amorphous In-Ga mixed oxide with a molar In-to-Ga ratio of 1:1, Ga atom (neighbours O at 1.84, 1.84 and 1.89 Å; H at 1.66 Å; nearest metal Ga at 3.12 Å; 1.66 Å from the defect) at an O vacancy holding one H (charge -1; as H on metal; the missing O was bonded to 1 In and 2 Ga; nearest metals Ga at 1.9 Å, Ga at 2.1 Å, In at 2.2 Å, In at 3.5 Å and Ga at 3.7 Å); r²SCAN (remark: not checked against measurements; a learned potential made the glass; metals trap two of the electrons, and in HSE06 such forms are almost never as stable as charge +1; without the cell's charged background, about 0.2 eV higher per unit of positive charge; with the core hole its sign may differ); Ga 1s XPS binding energy shift (initial-state approximation) referenced to the mean of all Ga sites in the defect-free film: 0.33 eV; change in the atom's initial-state Ga 1s binding energy on introducing the defect: 0.30 eV